Q: What does transition-state theory on rev-vdW-DF2//r2SCAN+rVV10 give for the reaction HfCl4 → HfCl3* + Cl* on Al$_{2}$O$_{3}$ (amorphous, bare surface) (1.11 nm² cell, gas at 10 Pa) (remark: this method missed its lab check on sticking probabilities; one patch of a glass that a learned potential made)?
A: The Arrhenius activation energy of the reaction from the adsorbed state (250 °C) is 0.45 eV, the log10 of the rate constant of the reaction from the adsorbed state in s⁻¹ (250 °C) is 7.8, the log10 of the reverse rate constant in s⁻¹ (250 °C) is 6.2 and the log10 of the forward rate per site in s⁻¹, ignoring the reverse reaction (250 °C) is 4.1.

Task: estimate the transition-state theory on rev-vdW-DF2//r2SCAN+rVV10 result for the reaction Hf(MeCp)2Me2 → C14H19Hf* + H* (by C-H scission; Hf(MeCp)2Me2 = dimethylbis(methylcyclopentadienyl)hafnium) at a full inhibitor layer of aniline (bound by aniline → C6H6N* + ½ H2; 2.0 per nm²), less one molecule per cell, on bare W(110) surface (1.48 nm² cell, gas at 10 Pa) (remark: not checked against measurements; an unconfirmed saddle; with estimated vibrations).
Answer: Arrhenius activation energy of the reaction from the adsorbed state (250 °C) 0.25 eV, log10 of the rate constant of the reaction from the adsorbed state in s⁻¹ (250 °C) 10.7, log10 of the reverse rate constant in s⁻¹ (250 °C) 1.2 and log10 of the reaction probability per collision (250 °C) 0.0

Task: estimate the transition-state theory on r2SCAN+rVV10 result for the reaction HfCp2Me2 → C12H15Hf* + H* (by C-H scission; HfCp2Me2 = bis(cyclopentadienyl)dimethylhafnium) on bare C54-TiSi2(001) (1.57 nm² cell, gas at 10 Pa) (remark: this method missed its lab check on sticking probabilities; a lower, reacted state exists; the slab has a lower form).
Answer: Arrhenius activation energy of the reaction from the adsorbed state (250 °C) 0.46 eV, log10 of the prefactor of the reaction from the adsorbed state in s⁻¹ (250 °C) 12.0, log10 of the rate constant of the reaction from the adsorbed state in s⁻¹ (250 °C) 7.6 and log10 of the reaction probability per collision (250 °C) 0.0

Task: estimate the transition-state theory on r2SCAN+rVV10 result for the reaction O-H* + HfCp(OMe)3 → O-Hf(C5H5)(OMe)2* + MeOH (HfCp(OMe)3 = (cyclopentadienyl)trimethoxohafnium) on amorphous SiO$_{2}$ with 4.1×10¹⁴ OH/cm² (1.45 nm² cell, gas at 10 Pa) (remark: this method missed its lab check on sticking probabilities; one patch of a glass that a learned potential made; the slab has a lower form).
Answer: Arrhenius activation energy of the reaction from the adsorbed state (250 °C) 0.23 eV, log10 of the prefactor of the reaction from the adsorbed state in s⁻¹ (250 °C) 12.6, log10 of the rate constant of the reaction from the adsorbed state in s⁻¹ (250 °C) 10.4, log10 of the reverse rate constant in s⁻¹ (250 °C) 7.0 and log10 of the reaction probability per collision (250 °C) 0.0

Task: estimate the transition-state theory on r2SCAN+rVV10 result for the reaction N-H* + Hf(MeCp)2Me(OMe) → N-Hf(MeCp)2(OMe)* + CH4 (Hf(MeCp)2Me(OMe) = methoxo(methyl)bis(methylcyclopentadienyl)hafnium) at a full inhibitor layer of acetic acid (bound by AcOH + NH2* → C2H3O2* + NH3; 4.3 per nm²), less one molecule per cell, on amorphous Si3N4 with 4.3 NH2 and 4.3 NH per nm² (1.16 nm² cell, gas at 10 Pa) (remark: not checked against measurements; a spectator ligand has slipped on or left its metal; its edge-sharing tetrahedra may be unusually reactive; one patch of a glass that a learned potential made; the slab has a lower form; with estimated vibrations).
Answer: Arrhenius activation energy of the reaction from the adsorbed state (250 °C) 2.02 eV, log10 of the prefactor of the reaction from the adsorbed state in s⁻¹ (250 °C) 10.2, log10 of the rate constant of the reaction from the adsorbed state in s⁻¹ (250 °C) -9.2, log10 of the reverse rate constant in s⁻¹ (250 °C) -6.5 and log10 of the reaction probability per collision (250 °C) -18.8

Q: What does transition-state theory on optB88-vdW//r2SCAN+rVV10 give for the reaction RuCpEt(CO)2 → Ru(C5H5)Et(CO)* + CO* (RuCpEt(CO)2 = dicarbonyl(cyclopentadienyl)(ethyl)ruthenium) at a full inhibitor layer of (dimethylamino)trimethylsilane (bound by SiMe3(NMe2) → SiC5H14N* + ½ H2; 1.9 per nm²) on bare Ru(0001) surface (1.57 nm² cell, gas at 10 Pa) (remark: not checked against measurements; from a constrained structure, not a true saddle; the inhibitors move aside, over an unknown barrier; the top may be a constrained point on the way into the layer; with estimated vibrations)?
A: The Arrhenius activation energy of the reaction from the adsorbed state (250 °C) is 0.41 eV, the log10 of the rate constant of the reaction from the adsorbed state in s⁻¹ (250 °C) is 8.2, the log10 of the reverse rate constant in s⁻¹ (250 °C) is -6.7 and the log10 of the reaction probability per collision (250 °C) is -4.5.

Task: estimate the transition-state theory on r2SCAN+rVV10 result for the reaction O-H* + HfCl4 → O-HfCl3* + HCl at a full inhibitor layer of pyridine (bound by pyridine + H* → C5H6N*; 1.4 per nm²) on amorphous TiO$_{2}$ with 4.1×10¹⁴ OH/cm² (1.46 nm² cell, gas at 10 Pa) (remark: not checked against measurements; from a constrained structure, not a true saddle; includes a rearrangement of the surface; one patch of a glass that a learned potential made; the reference layer relaxed to a lower form; with estimated vibrations).
Answer: Arrhenius activation energy of the reaction from the adsorbed state (250 °C) 0.27 eV, log10 of the prefactor of the reaction from the adsorbed state in s⁻¹ (250 °C) 13.1, log10 of the rate constant of the reaction from the adsorbed state in s⁻¹ (250 °C) 10.5 and log10 of the reaction probability per collision (250 °C) 0.0

Q: What does transition-state theory on r2SCAN+rVV10 give for the reaction Mo(C6H6)2 → C12H11Mo* + H* (by C-H scission) at a full inhibitor layer of bis(dimethylamino)dimethylsilane (bound by SiMe2(NMe2)2 → SiC6H17N2* + ½ H2; 2.0 per nm²) on bare Mo(110) (1.54 nm² cell, gas at 10 Pa) (remark: not checked against measurements; an unconfirmed saddle; the inhibitors move aside, over an unknown barrier; with estimated vibrations)?
A: The Arrhenius activation energy of the reaction from the adsorbed state (250 °C) is 1.56 eV, the log10 of the prefactor of the reaction from the adsorbed state in s⁻¹ (250 °C) is 11.8, the log10 of the rate constant of the reaction from the adsorbed state in s⁻¹ (250 °C) is -3.3 and the log10 of the reverse rate constant in s⁻¹ (250 °C) is 6.3.

Task: estimate the transition-state theory on rev-vdW-DF2//r2SCAN+rVV10 result for the reaction [C2H3O2]H* + Ru(EtCp)2 → [C2H3O2]Ru(EtCp)* + EtCpH (Ru(EtCp)2 = bis(ethylcyclopentadienyl)ruthenium) at a full inhibitor layer of acetic acid (bound by AcOH + OH* → C2H3O2* + H2O; 3.9 per nm²) on amorphous Ta2O5 with 4.7 OH per nm² (1.27 nm² cell, gas at 10 Pa) (remark: not checked against measurements; one patch of a glass that a learned potential made; the reference layer relaxed to a lower form; the slab has a lower form; with estimated vibrations).
Answer: Arrhenius activation energy of the reaction from the adsorbed state (250 °C) 1.57 eV, log10 of the rate constant of the reaction from the adsorbed state in s⁻¹ (250 °C) -1.3, log10 of the reverse rate constant in s⁻¹ (250 °C) 7.2, Arrhenius activation energy of desorption of the gaseous product (250 °C) 0.80 eV, log10 of the rate constant of desorption of the gaseous product in s⁻¹ (250 °C) 7.3 and log10 of the reaction probability per collision (250 °C) -14.0

Q: What does transition-state theory on optB88-vdW//r2SCAN+rVV10 give for the reaction [C5H14NSi]* + HfCl4 → Cl* + [C5H14NSi]HfCl3* at a full inhibitor layer of (dimethylamino)trimethylsilane (bound by SiMe3(NMe2) → SiC5H14N* + ½ H2; 2.0 per nm²) on bare Co(0001) surface (1.47 nm² cell, gas at 10 Pa) (remark: not checked against measurements; from a constrained structure, not a true saddle; the rate leaves out the wait in a deeper state, so may be far too fast; the top may be a constrained point on the way into the layer; with estimated vibrations)?
A: The Arrhenius activation energy of the reaction from the adsorbed state (250 °C) is 0.06 eV, the log10 of the rate constant of the reaction from the adsorbed state in s⁻¹ (250 °C) is 11.8, the log10 of the reverse rate constant in s⁻¹ (250 °C) is 0.9 and the log10 of the reaction probability per collision (250 °C) is -0.1.

Task: estimate the transition-state theory on optB88-vdW//r2SCAN+rVV10 result for the reaction HfCl4 → HfCl3* + Cl* on bare Rh(111) (0.99 nm² cell, gas at 10 Pa) (remark: r2SCAN+rVV10 missed its lab check on sticking probabilities; its electronic state is in doubt; r2SCAN+rVV10's magnetism here may be an artefact).
Answer: Arrhenius activation energy of the reaction from the adsorbed state (250 °C) 0.23 eV, log10 of the rate constant of the reaction from the adsorbed state in s⁻¹ (250 °C) 10.5, log10 of the reverse rate constant in s⁻¹ (250 °C) 11.4 and log10 of the forward rate per site in s⁻¹, ignoring the reverse reaction (250 °C) 4.1

Q: What does transition-state theory on rev-vdW-DF2//r2SCAN+rVV10 give for the reaction Ru(dmbd)(CO)3 → Ru(dmbd)(CO)2* + CO* (Ru(dmbd)(CO)3 = tricarbonyl(2,3-dimethylbutadiene)ruthenium) at a full inhibitor layer of acetylacetone (enol) (bound by Hacac → C5H7O2* + ½ H2; 3.4 per nm²) on TiN (100), bare (1.78 nm² cell, gas at 10 Pa) (remark: not checked against measurements; from a constrained structure, not a true saddle; its electronic state is in doubt; with estimated vibrations)?
A: The Arrhenius activation energy of the reaction from the adsorbed state (250 °C) is 3.98 eV and the log10 of the rate constant of the reaction from the adsorbed state in s⁻¹ (250 °C) is -26.6.

Q: What does transition-state theory on rev-vdW-DF2//r2SCAN+rVV10 give for the reaction HfCp(NMe2)3 → C11H22HfN3* + H* (by C-H scission; HfCp(NMe2)3 = (cyclopentadienyl)tris(dimethylamido)hafnium) at a full inhibitor layer of ethanol (bound by EtOH → C2H5O* + ½ H2; 4.7 per nm²) on bare Cu(111) surface (1.48 nm² cell, gas at 10 Pa) (remark: not checked against measurements; the inhibitors move aside, over an unknown barrier; with estimated vibrations)?
A: The Arrhenius activation energy of the reaction from the adsorbed state (250 °C) is 1.13 eV, the log10 of the rate constant of the reaction from the adsorbed state in s⁻¹ (250 °C) is 1.8 and the log10 of the reaction probability per collision (250 °C) is -14.3.

Q: What does transition-state theory on optB88-vdW//r2SCAN+rVV10 give for the reaction C4H12NSi* + H2 → C4H13NSi + H* at a full inhibitor layer of bis(dimethylamino)dimethylsilane (bound by SiMe2(NMe2)2 + H* → SiC4H12N* + C2H7N; 2.3 per nm²) on hydroxylated m-ZrO$_{2}$($\bar{1}$11) with 4.5 bridging OH/nm² (1.33 nm² cell, gas at 10 Pa) (remark: r2SCAN+rVV10 missed its lab check on layers' densities and losses; a higher saddle may lie on the way)?
A: The Arrhenius activation energy of the reaction from the adsorbed state (250 °C) is 1.90 eV, the log10 of the rate constant of the reaction from the adsorbed state in s⁻¹ (250 °C) is -6.8 and the log10 of the reaction probability per collision (250 °C) is -21.0.

Q: What does transition-state theory on rev-vdW-DF2//r2SCAN+rVV10 give for the reaction C4H4N* + H2O → pyrrole + OH* at a full inhibitor layer of pyrrole (bound by pyrrole + OH* → C4H4N* + H2O; 3.3 per nm²) on amorphous HfO$_{2}$ with 6.7×10¹⁴ OH/cm² (1.19 nm² cell, gas at 10 Pa) (remark: r2SCAN+rVV10 missed its lab check on layers' densities and losses; a higher saddle may lie on the way; one patch of a glass that a learned potential made)?
A: The Arrhenius activation energy of the reaction from the adsorbed state (250 °C) is 0.54 eV, the log10 of the rate constant of the reaction from the adsorbed state in s⁻¹ (250 °C) is 6.9, the log10 of the reverse rate constant in s⁻¹ (250 °C) is 4.8 and the log10 of the reaction probability per collision (250 °C) is -1.6.

Task: estimate the transition-state theory on r2SCAN+rVV10 result for the reaction Ru(tmm)(CO)3 → C7H5O3Ru* + H* (by C-H scission, and then H2O leaves to the gas, taking the surface's OH with it; Ru(tmm)(CO)3 = tricarbonyl(trimethylenemethane)ruthenium) on model of the native oxide film on cobalt, wurtzite CoO(0001) with bridging OH at a surface density of 5.7 nm⁻² (1.40 nm² cell, gas at 10 Pa) (remark: this method missed its lab check on sticking probabilities; a lower path may exist; with estimated vibrations).
Answer: Arrhenius activation energy of the reaction from the adsorbed state (250 °C) 0.83 eV, log10 of the prefactor of the reaction from the adsorbed state in s⁻¹ (250 °C) 12.5, log10 of the rate constant of the reaction from the adsorbed state in s⁻¹ (250 °C) 4.5, log10 of the reverse rate constant in s⁻¹ (250 °C) 8.7 and log10 of the reaction probability per collision (250 °C) -11.5

Q: What does transition-state theory on rev-vdW-DF2//r2SCAN+rVV10 give for the reaction O-H* + Ru(tmm)(CO)3 → O-Ru(CO)3(tmm·H)* (Ru(tmm)(CO)3 = tricarbonyl(trimethylenemethane)ruthenium) at a full inhibitor layer of (dimethylamino)trimethylsilane (bound by SiMe3(NMe2) + H* → SiC3H9* + C2H7N; 2.7 per nm²), less one molecule per cell, on native oxide of molybdenum, modeled as amorphous MoO$_{3}$ with 4.1 OH per nm² (1.46 nm² cell, gas at 10 Pa) (remark: not checked against measurements; a structure isn't fully relaxed; from a constrained structure, not a true saddle; one patch of a glass that a learned potential made; with estimated vibrations)?
A: The Arrhenius activation energy of the reaction from the adsorbed state (250 °C) is 0.70 eV, the log10 of the rate constant of the reaction from the adsorbed state in s⁻¹ (250 °C) is 6.5 and the log10 of the forward rate per site in s⁻¹, ignoring the reverse reaction (250 °C) is -0.8.